Crystal & Symmetry & Case & Theory & D(E) averaged from about 0.4 eV below to about 0.4 eV above E$_{F}$ [states/eV per atom] \\
\hline
ordered Ge$_{0.5}$Si$_{4.5}$C & Cm & (010) in-plane biaxial strain of +3% & TPSS & 0.125 \\